Computed values

ωB97M-V//ωB97X-D3(BJ) predicts that the gas-phase protolysis MoH2Cp2 + HN(CH3)2 → MoH(N(CH3)2)Cp2 + H2 (remark: this method missed its lab check on activation energies) has an activation enthalpy at 298 K relative to the separated reactants on the singlet surface of 271.8 kJ/mol.
r2SCAN-D4//ωB97X-D3(BJ) gives the gas-phase abstraction Sc(Me-amd)Cp2 + H → Sc(CH3NC(CH2)NCH3)Cp2 + H2 (Me-amd: N,N'-dimethylacetamidinate) (remark: the same calculation in ωB97M-V missed its lab check on activation energies) a 298 K activation enthalpy for the doublet channel measured from the separated-reactant asymptote of -1.2 kJ/mol.